Simulation summary

DFT-r2SCAN run on Ge1 Ir2 Mg4 Si1 in P-6m2 finished: energy of formation = -0.6 eV/atom